Simulation summary

We ran r2SCAN+rVV10 on Li1 Pt2 Zn1 (I4/mmm) and found that its elastic shear modulus is 54 GPa and its Young's modulus is 146 GPa. We ran r2SCAN+rVV10 on F8 Pb1 Zr1 (I-4m2) and found that its heat of formation is -3.07 eV per atom. When YPt2Au (P4/mmm) is calculated with r2SCAN, the mass per unit volume is 15.75 g/cm³, the formation energy ΔEcp relative to the most competing phases is 16 meV/atom, the E_coh is 5.69 eV per atom and the total density of states (TDOS) at EF is 0.20 per eV per atom. When Fe5 Rh1 Si2 (P-4m2) is calculated with r2SCAN, the energy difference ΔE = E(AFM) − E(FM) with both states in the same structure is 104.7 meV per magnetic atom, the change in ferromagnetic stabilization energy per 1% increase in volume is -1.19 meV per magnetic atom, the volume expansion with ferromagnetically aligned spins relative to antiferromagnetically aligned spins is -0.54 % and the FM/AFM ratio of local magnetic moment magnitudes is 1.01.